First-principles data

compound & system & theory & remark & VBM depth below vacuum [eV] \\
\hline
CdSn$_3$O$_4$ & atomically thin sheet & HSE06@PBE & doubtful & 5.1 \\
CoCl2 & sheet & revPBE & - & 6.0 \\
Mo$_2$SeTe$_3$ & atomically thin sheet, uniaxial ε = +0.5% along the shortest lattice translation & hybrid DFT (HSE06) & doubtful & 5.5 \\
Sc$_2$PCl$_2$I & atomically thin sheet, -1.5% in-plane biaxial strain & DFT-PBEsol & - & 4.6 \\
SnBiSbSe4 & sheet & HSEsol & doubtful & 5.9 \\
ScTeCl & sheet, on the lattice of GaTeCl & DFT-PBEsol & - & 7.1 \\
MoS2 & sheet, +1.6% uniaxial strain in its plane, at right angles to a shortest lattice vector & DFT-PBE & - & 5.9 \\
W2Mo2S5Se3 & sheet, +3.6% uniaxial strain in its plane, at right angles to a shortest lattice vector & DFT-PBEsol & doubtful & 5.4 \\
GeBiSbS$_4$ & atomically thin sheet & DFT (LDA) & doubtful & 5.7 \\
W2S3Se & sheet & DFT (r2SCAN) & doubtful & 5.5 \\
indium monochloride (InCl) & atomically thin sheet, with the lattice vectors of InBr & HSE06@PBE & - & 6.1 \\
CdBr2 & sheet & PBE0@PBE & - & 8.4 \\
WMoTe$_4$ & atomically thin sheet & PBE+SOC & - & 4.6 \\
WSeTe & sheet, +2% biaxial strain in its plane & MS2 & doubtful & 4.8 \\
Ge$_2$SSe & atomically thin sheet, +1% in-plane biaxial strain & DFT-PBE & doubtful: it relaxed to a cell whose proportions differ from the given one's by over 8% & 5.2 \\
CaSn$_3$O$_4$ & atomically thin sheet, with the lattice vectors of PbSn$_3$O$_4$ & HSE06@PBE & doubtful & 5.9 \\